Computed values

Compound	Symmetry	Case	Method	Remark	Net magnetic moment [μB/atom]	experiment
Ir₂NbVO₈	Pmmm	-	HSE06	-	0.03	-
InSnCrH6	P-6m2	-	r2SCAN+rVV10	-	0.11	-
EuCuSF	P4/nmm	-	TASK	-	1.75	-
Mn2Au3	I4/mmm	-	optB88-vdW	-	1.63	-
Au5Ni4	C2/m	spins ferromagnetic	LDA	doubtful	0.11	-
FeNbF₆	Fm3̄m	at p = 6 GPa	PBEsol	-	0.38	-
Zr₄Ir₂Co	R3̄m	-	r2SCAN	-	0.18	-
BaNiC₂O₆	R3̄m	-	r2SCAN-L	not the ground state	0.20	-
PuSe	Pm-3m	-	r2SCAN	-	3.00	-
Nd₂AlNO₃	I4mm	-	PBEsol	-	0.86	-
cubic Mn3Ga	Fm-3m	+2% biaxial strain in the (111) plane	PBEsol	-	0.01	Mn3Ga (cubic D0_3, Fm-3m): saturation moment per atom 0.133 μB (film, 300 K, on V-buffered MgO, possible atomic disorder)
KReBr₆	R3̄	-2% (0001) biaxial strain	LDA	-	0.25	-
Ba₂OsP₂	I4/mmm	at p = 4 GPa	LDA	-	0.05	-
LuCu₆N₈	Fm3̄m	same cell size and shape as LuCu₆O₈	r2SCAN	-	0.21	-
Ti₃VO₈	Immm	same cell size and shape as HfTi₃O₈	r2SCAN	-	0.08	-
Ru₂FeNiAl₄	P4mm	-	LAK	-	0.29	-